Q: What does SevenNet-l3i5+D3(BJ) (machine-learned potential) give for a neutral As interstitial in BaSbAsO6 in P312 (27-atom cell, from the pure elements)?
A: The defect formation energy is 2.34 eV.

Q: What does optB88-vdW give for a neutral H interstitial defect in NbCuSe2 in P63mc, #186 (32-atom cell, from the pure elements) (remark: doubtful: it includes the strain energy of another functional's geometry)?
A: The defect formation energy is 0.69 eV.

Q: What does hybrid DFT (HSE06) give for a neutral In vacancy in PdNi2InSb in P3m1 (30-atom cell, from the pure elements) (remark: doubtful: it includes the strain energy of another functional's geometry)?
A: The defect formation energy is 3.07 eV.

Q: What does DFT-PBEsol give for a neutral Si vacancy (10-fold site) in CoNi3Ge2Si2 in Amm2 (32-atom cell, from the pure elements)?
A: The defect formation energy is 2.42 eV.

Task: estimate the MS2 result for a neutral native C interstitial in Nb6C5N in P-31m, #162 (36-atom cell, from the pure elements) (remark: doubtful: it includes the strain energy of another functional's geometry).
Answer: defect formation energy 4.06 eV

Task: estimate the DFT (r2SCAN) result for a neutral Ag-on-La antisite in La2AgBi in P4/mmm (32-atom cell, from the pure elements).
Answer: defect formation energy 1.35 eV

Task: estimate the DFT-PBEsol result for a neutral vacancy on the Cs sublattice (next to 1 Br, 3 Cl and 2 H) in Cs4HCl2Br in P2/m, #10 (32-atom cell, from the pure elements).
Answer: defect formation energy 3.09 eV

Q: What does optB88-vdW give for a neutral Sn antisite on the Zn site (6-fold site) in Zn4SnGeO8 in C2/m, #12 (28-atom cell, from the pure elements) (remark: doubtful: it includes the strain energy of another functional's geometry)?
A: The defect formation energy is 2.70 eV.

Q: What does DFT-PBEsol give for a neutral vacancy on the Pu sublattice in PuRh2 in Fd-3m, #227 (24-atom cell, Pu-rich)?
A: The defect formation energy is 3.36 eV.

Task: estimate the DFT-PBEsol result for a neutral Ga vacancy in Sc3GaO6 in Cmc21 (40-atom cell, from the pure elements).
Answer: defect formation energy 8.46 eV

Task: estimate the SevenNet-l3i5 (machine-learned potential) result for a neutral F interstitial defect in ordered Ga0.2Al0.8N in Cm, #8 (50-atom cell, from the pure elements).
Answer: defect formation energy 0.38 eV

Q: What does DFT-PBEsol give for a neutral Zn vacancy (site 2 of 5) in MgZn5S3Te3 in P3m1 (36-atom cell, from the pure elements)?
A: The defect formation energy is 1.76 eV.